Simulation summary

Q: What does r2SCAN give for an In atom (bonded to 6 O; 2.68 Å from the defect) at an O vacancy holding one H (charge +1; as H on metal; the missing O was bonded to 2 In and 2 Zn; nearest metals Zn at 1.8 Å, Zn at 1.8 Å, In at 2.6 Å, In at 2.7 Å and Ga at 2.8 Å) in a-InGaZnO4 model prepared by cooling at 270 K/ps (remark: such values missed their lab check, which had only other elements; a learned potential made the glass)?
A: The ¹¹⁵In C_Q is 329 MHz and the ηQ is 0.67.